With r2SCAN, we obtain for AgPbSeF (P4/nmm) (-1.5% biaxial strain in the (001) plane, other dimensions held) a static dielectric constant ε0 of 58.7.
With PBEsol, we obtain for monoclinic In2Li2SSe4Zn (No. 8) a static dielectric constant ε0 of 9.6.
With PBEsol, we obtain for monoclinic aluminum niobate (-1.5% uniaxial strain along [010]) a static dielectric constant ε0 of 12.3. When unstrained AlNbO4 (C2/m) is measured, the static permittivity is 12 (ceramic, microwave frequency).
With PBEsol, we obtain for rhombohedral AcCsS2 (No. 166) a static dielectric constant ε0 of 12.3.
Calculations on rhombohedral Ag2Cl6NaSc (No. 148) (+1% uniaxial strain along [1-100]) with r2SCAN yield a static dielectric constant ε0 of 10.0.
With PBEsol, we obtain for cubic ClScSe (No. 216) (remark: doubtful) a static dielectric constant ε0 of 30.2.
With r2SCAN+D3(BJ)-ATM, we obtain for rhombohedral ClCsF6 (No. 148) (-0.8% biaxial strain in the (0001) plane) a static dielectric constant ε0 of 8.2.
Calculations on tetragonal Br4I2K2Te (No. 87) (+1.5% biaxial strain in the (001) plane) with PBEsol yield a static dielectric constant ε0 of 10.2.
With PBEsol, we obtain for tetragonal As2Mg (No. 98) (remark: doubtful) a static dielectric constant ε0 of 16.4.
Calculations on rhombohedral IGZO (InGaZnO4) (No. 160) (-4.5% uniaxial strain along [11-20]) with r2SCAN yield a static dielectric constant ε0 of 10.5.
Calculations on monoclinic CdMgSTe (No. 8) with r2SCAN yield a static dielectric constant ε0 of 8.6.
With r2SCAN, we obtain for orthorhombic ordered BaS0.2Se0.8 (No. 71) (+2.4% uniaxial strain along [010]) a static dielectric constant ε0 of 13.7.